According to RPBE//PBE0-D3(BJ), the gas-phase reaction MoOF2 → MoOF + F has a 298 K enthalpy of reaction of 537.6 kJ/mol.
According to HSE06 on r2SCAN geometries, an O atom (neighbours In at 2.10 Å (which has 6 O), In at 2.15 Å (5 O), In at 2.27 Å (6 O), In at 2.28 Å (5 O); 2.4 Å from the defect) at interstitial H (charge -1; as H on metal; nearest metals In at 1.8 Å, In at 2.0 Å, Ga at 2.1 Å, In at 2.6 Å and In at 3.5 Å) in non-crystalline In–Ga–Zn oxide with [In]:[Ga]:[Zn] = 4:2:3 (remark: such values missed their lab check; a learned potential made the glass; usually not the lowest form at this charge) has an oxygen-17 quadrupolar coupling C_Q of -1.36 MHz and a quadrupolar asymmetry parameter η_Q of 0.89.
At the scalar-relativistic r2SCAN level, a free pair of neutral oxygen and neon atoms (minimum-energy electronic state among those found) shows an energy of the HOMO with the atoms 0.07 Å apart of -9.78 eV, an energy of the HOMO with the atoms 0.1 Å apart of -9.44 eV, an energy of the HOMO with the atoms 0.125 Å apart of -9.32 eV, an energy of the HOMO with the atoms 0.15 Å apart of -9.25 eV, an energy of the HOMO with the atoms 0.2 Å apart of -7.61 eV and an energy of the HOMO with the atoms 0.25 Å apart of -5.76 eV.
At the optB88-vdW//r2SCAN+rVV10 level, isopropoxodimethylaluminium adsorbed on a full inhibitor layer of bis(dimethylamino)dimethylsilane (bound by SiMe2(NMe2)2 → SiC6H17N2* + ½ H2; 1.9 per nm²), less one molecule per cell, on clean (0001) surface of ruthenium (A = 1.57 nm² per cell) (remark: not checked against measurements) shows a molecular adsorption energy (negative if bound) of -2.04 eV.
At the r2SCAN+rVV10//rev-vdW-DF2 level, solid Pb(C6H12NS2)2 (C6H12NS2 has SMILES CCN(C(=S)[S-])C(C)C) (molecular crystal, space group C2/c, Z = 2 in the primitive cell) (remark: the same calculation in rev-vdW-DF2 missed its lab check on differences between like compounds) shows a ΔE_sub (static, no vibrations) of 174.5 kJ/mol and an enthalpy of sublimation at 298 K, estimated as the static sublimation energy minus 2RT of 169.6 kJ/mol.
According to PBE0-D3(BJ), the gas-phase reaction GaH2(NH2) → GaH2 + NH2 has a Ga-L bond length in the reactant (L = leaving ligand, bound through N) of 1.804 Å, a total Wiberg-Mayer bond order to the dissociating ligand of 1.12, a relaxed stretching force constant of the bond being broken of 385 N/m, a Q_Bader(L), L = leaving ligand, reactant geometry of -0.55 e and an electronic bond dissociation energy without fragment relaxation of 406 kJ/mol.
At the DFT (PBEsol) level, the band of the wag of SiH2 bonded to two Si (mixed with the bend of SiH bonded to Cl and two Si; one mode per cell) at the reacting site before the step Cl* + H* → HCl(g) (with one atom from each of two neighbouring top atoms that aren't dimerised (SiH-Cl and SiH-H); each site atom also has an outer H) on Si (001) (2×1 phase, H-capped elsewhere) (in-plane cell area of 2.4 nm²) shows a harmonic frequency ω of 617 cm-1.
At the rev-vdW-DF2 level, the reaction Ti(CH3)F3* + H* → TiF3* + CH4* on Al-terminated γ-TiAl(110) (remark: a much lower path may exist) shows a r(Ti···C) of the scissile bond in the transition structure of 2.24 Å, a transition-state C–H distance for the bond being formed of 1.54 Å, a magnitude of the TS imaginary frequency with the slab atoms held fixed of 862 cm-1, a net adsorbate charge at the transition state from Bader analysis of -1.78 e and a ZPE difference between transition state and initial state of -0.03 eV.